(101) face of α-cristobalite (SiO$_2$) bearing 4.9 single silanols (≡Si–OH) per square nanometre, reaction O-H* + TiCp(NMe2)3 → O-Ti(C5H5)(NMe2)2* + HNMe2 (first ligand exchange), cell area 1.63 nm² by r2SCAN+rVV10 -> length of the new Ti-O bond in the product 1.94 Å
hydroxylated α-Al2O3(0001), with 15.3 bridging OH per nm², reaction O-H* + TiF4 → O-TiF3* + HF (first ligand exchange), 1.37 nm² cell by r2SCAN+rVV10 -> length of the new Ti-O bond in the product 1.87 Å